surface step Ir(acac)3* + O* → Ir(acac)2* + CH3C(O)2CHC(CH3)O* on the iridium (100) surface, acac: acetylacetonate | rev-vdW-DF2 (remark: the saddle is only one stage's, and another may be higher; DFT didn't follow the whole path) | Ir–O distance in the transition state, breaking bond: 2.06 Å | transition-state C–O distance for the bond being formed: 2.75 Å | magnitude of the TS imaginary frequency with the slab atoms held fixed: 169 cm-1 | total net Bader charge of the adsorbed species in the TS geometry: -0.95 e | zero-point energy contribution to the forward activation barrier: -0.03 eV